ligand redistribution ZnCl2(g) + SiH2Cl2(g) → ZnHCl(g) + SiHCl3(g) by transition-state theory with Eckart tunneling on ωB97M-V//ωB97X-D3(BJ) (remark: not checked against measurements) -> log10 of the rate constant in cm³ molecule⁻¹ s⁻¹ (100 °C, high-pressure limit) -26.3, log10 of the rate constant in cm³ molecule⁻¹ s⁻¹ (200 °C, high-pressure limit) -23.7, log10 of the rate constant in cm³ molecule⁻¹ s⁻¹ (300 °C, high-pressure limit) -22.0, log10 of the rate constant in cm³ molecule⁻¹ s⁻¹ (400 °C, high-pressure limit) -20.7
the gas-phase reaction Ru(C2H5)Cp(CO)2 + cyclo[OSiH2OSiH2] → Ru(OSiH2OSiH2CH2CH3)Cp(CO)2, second reactant: a molecular model of a siloxane ring of two Si; surface modeled: silica by transition-state theory with Eckart tunneling on r²SCAN-D4//ωB97X-D3(BJ) (remark: not checked against measurements; part of the path wasn't followed, so the barrier may be higher) -> log10 of the rate constant in cm³ molecule⁻¹ s⁻¹ (100 °C, high-pressure limit) -41.5, log10 of the rate constant in cm³ molecule⁻¹ s⁻¹ (200 °C, high-pressure limit) -35.9, log10 of the rate constant in cm³ molecule⁻¹ s⁻¹ (300 °C, high-pressure limit) -32.3, log10 of the rate constant in cm³ molecule⁻¹ s⁻¹ (400 °C, high-pressure limit) -29.7
gas-phase reaction TaI5 + CH3OH → Ta(CH3O)I4 + HI by transition-state theory with Eckart tunneling on ωB97M-V//ωB97X-D3(BJ) (remark: this method missed its lab check on rates) -> log10 of the rate constant in cm³ molecule⁻¹ s⁻¹ (100 °C, high-pressure limit) -13.5, log10 of the rate constant in cm³ molecule⁻¹ s⁻¹ (200 °C, high-pressure limit) -13.6, log10 of the rate constant in cm³ molecule⁻¹ s⁻¹ (300 °C, high-pressure limit) -13.7, log10 of the rate constant in cm³ molecule⁻¹ s⁻¹ (400 °C, high-pressure limit) -13.7
gas-phase reaction H2O + cyclo[OSiH2OSiH2OSiH2] → HOSiH2OSiH2OSiH2OH, second reactant: a molecular model of a siloxane ring of three Si; surface modeled: silica by transition-state theory with Eckart tunneling on PBE0-D3(BJ)//ωB97X-D3(BJ) (remark: not checked against measurements) -> log10 of the rate constant in cm³ molecule⁻¹ s⁻¹ (100 °C, high-pressure limit) -26.9, log10 of the rate constant in cm³ molecule⁻¹ s⁻¹ (200 °C, high-pressure limit) -23.9, log10 of the rate constant in cm³ molecule⁻¹ s⁻¹ (300 °C, high-pressure limit) -22.0, log10 of the rate constant in cm³ molecule⁻¹ s⁻¹ (400 °C, high-pressure limit) -20.5
protonolysis reaction NbCl5 + (CH3)3CNH2 → Nb((CH3)3CNH)Cl4 + HCl in the gas phase by transition-state theory with Eckart tunneling on PBE0-D3(BJ)//ωB97X-D3(BJ) (remark: the same calculation in ωB97M-V missed its lab check on rates) -> log10 of the rate constant in cm³ molecule⁻¹ s⁻¹ (100 °C, high-pressure limit) -19.0, log10 of the rate constant in cm³ molecule⁻¹ s⁻¹ (200 °C, high-pressure limit) -18.2, log10 of the rate constant in cm³ molecule⁻¹ s⁻¹ (300 °C, high-pressure limit) -17.6, log10 of the rate constant in cm³ molecule⁻¹ s⁻¹ (400 °C, high-pressure limit) -17.2
gas-phase reaction Ru(dmbd)(CO)2 + SiH3NHSiH3 → RuH(N(SiH3)2)(dmbd)(CO)2, second reactant: a molecular model of an imide bridge; surface modeled: silicon nitride; dmbd: 2,3-dimethylbutadiene by transition-state theory with Eckart tunneling on r²SCAN-D4//ωB97X-D3(BJ) (remark: not checked against measurements) -> log10 of the rate constant in cm³ molecule⁻¹ s⁻¹ (100 °C, high-pressure limit) -24.4, log10 of the rate constant in cm³ molecule⁻¹ s⁻¹ (200 °C, high-pressure limit) -22.8, log10 of the rate constant in cm³ molecule⁻¹ s⁻¹ (300 °C, high-pressure limit) -21.6, log10 of the rate constant in cm³ molecule⁻¹ s⁻¹ (400 °C, high-pressure limit) -20.8
gas-phase reaction Al(CH3CH(CH3)O)(CH3)2 + SiF(OH)(OSiH3)2 → Al(OSiF(OSiH3)2)(CH3CH(CH3)O)(CH3) + CH4, second reactant: a molecular model of a silanol beside a fluoride; surface modeled: silica by transition-state theory with Eckart tunneling on ωB97M-V//ωB97X-D3(BJ) (remark: not checked against measurements; overstated, as the saddle lies below the reactants) -> log10 of the rate constant in cm³ molecule⁻¹ s⁻¹ (100 °C, high-pressure limit) -14.3, log10 of the rate constant in cm³ molecule⁻¹ s⁻¹ (200 °C, high-pressure limit) -15.2, log10 of the rate constant in cm³ molecule⁻¹ s⁻¹ (300 °C, high-pressure limit) -15.7, log10 of the rate constant in cm³ molecule⁻¹ s⁻¹ (400 °C, high-pressure limit) -16.0
the gas-phase protolysis SiCl4 + H2O2 → SiCl3OOH + HCl by transition-state theory with Eckart tunneling on CCSD(T)//ωB97X-D3(BJ) (remark: the same calculation in ωB97M-V missed its lab check on rates) -> log10 of the rate constant in cm³ molecule⁻¹ s⁻¹ (100 °C, high-pressure limit) -29.2, log10 of the rate constant in cm³ molecule⁻¹ s⁻¹ (200 °C, high-pressure limit) -25.9, log10 of the rate constant in cm³ molecule⁻¹ s⁻¹ (300 °C, high-pressure limit) -23.7, log10 of the rate constant in cm³ molecule⁻¹ s⁻¹ (400 °C, high-pressure limit) -22.2